Calculated properties

| Formula | Space group | Theory | Result |
|---|---|---|---|
| BaAgAuS₂ | Cmme, orthorhombic | PET-OMAD-S (machine-learned potential) | Voigt–Reuss–Hill shear modulus 20.04 GPa; E_Hill 53.89 GPa; Poisson's ratio (Voigt–Reuss–Hill average) 0.344; longitudinal sound speed in the polycrystalline material 3.340 km s⁻¹; polycrystalline shear wave velocity 1.627 km s⁻¹; Debye temperature from elastic constants 193.6 K |
| MnP-type IrSi | Pnma | PET-OMAD-S (machine-learned potential) | Voigt–Reuss–Hill shear modulus 88.96 GPa; E_Hill 235.0 GPa; Poisson's ratio (Voigt–Reuss–Hill average) 0.321; longitudinal sound speed in the polycrystalline material 5.074 km s⁻¹; polycrystalline shear wave velocity 2.607 km s⁻¹; Debye temperature from elastic constants 360.9 K |
| Sr4Ag2N | I4/mmm | PET-OMat-S (machine-learned potential) | Voigt–Reuss–Hill shear modulus 10.81 GPa; E_Hill 28.80 GPa; C11 57.39 GPa; C12 12.60 GPa; C13 17.32 GPa; C33 49.09 GPa |
| NaCaP | F-43m | PET-OMat-S (machine-learned potential) | Voigt–Reuss–Hill shear modulus 23.88 GPa; E_Hill 58.97 GPa; C11 75.79 GPa; C12 17.64 GPa; C44 20.94 GPa; Poisson's ratio (Voigt–Reuss–Hill average) 0.234 |
| In₃Al₂SbTe₆ | C2/m, monoclinic | SevenNet-0 (machine-learned potential) | Voigt–Reuss–Hill shear modulus 15.01 GPa; E_Hill 38.87 GPa; maximum zone-centre vibrational frequency of the computational cell 208.8 cm⁻¹; E_mix (ref. InSbTe₂ and InAlTe₂, both R3̄m) 1.959 meV per atom; Poisson's ratio (Voigt–Reuss–Hill average) 0.294; longitudinal sound speed in the polycrystalline material 2.993 km s⁻¹ |
| La2IrAg | P21/m | PET-OMat-S (machine-learned potential) | Voigt–Reuss–Hill shear modulus 16.13 GPa; E_Hill 43.81 GPa; Poisson's ratio (Voigt–Reuss–Hill average) 0.358; longitudinal sound speed in the polycrystalline material 2.875 km s⁻¹; polycrystalline shear wave velocity 1.353 km s⁻¹; Debye temperature from elastic constants 150.7 K |
| AlSiO₃ | P3̄1m, trigonal | SevenNet-0 (machine-learned potential) | Voigt–Reuss–Hill shear modulus 68.98 GPa; E_Hill 177.6 GPa; C11 301.5 GPa; C12 87.08 GPa; C13 54.98 GPa; C33 263.0 GPa |
| Cd5HgS4Te2 | P1 | PET-MAD-S 1.6 (machine-learned potential) | Voigt–Reuss–Hill shear modulus 14.23 GPa; E_Hill 39.01 GPa; Poisson's ratio (Voigt–Reuss–Hill average) 0.370; longitudinal sound speed in the polycrystalline material 3.519 km s⁻¹; polycrystalline shear wave velocity 1.598 km s⁻¹; Debye temperature from elastic constants 175.7 K |
| InGa₃As₃Sb | P3m1, trigonal | PET-MAD-S 1.6 (machine-learned potential) | Voigt–Reuss–Hill shear modulus 32.89 GPa; E_Hill 82.85 GPa; C11 103.5 GPa; C12 39.29 GPa; C13 25.70 GPa; C33 128.7 GPa |
| CsBiS₂ | R3m, rhombohedral | PET-OMat-S (machine-learned potential) | Voigt–Reuss–Hill shear modulus 18.09 GPa; E_Hill 46.39 GPa; C11 59.20 GPa; C12 22.01 GPa; C13 22.41 GPa; C33 67.47 GPa |
| BeCd3S2Te2 | Cm | GGA-PBEsol | Voigt–Reuss–Hill shear modulus 17.35 GPa; E_Hill 46.92 GPa; Poisson's ratio (Voigt–Reuss–Hill average) 0.352; longitudinal sound speed in the polycrystalline material 3.759 km s⁻¹; polycrystalline shear wave velocity 1.797 km s⁻¹ |
| Mg5Se3Te2 | R3m | MACE-MPA-0 (machine-learned potential) | Voigt–Reuss–Hill shear modulus 15.37 GPa; E_Hill 41.33 GPa; C11 68.75 GPa; C12 32.64 GPa; C13 29.97 GPa; C33 77.13 GPa |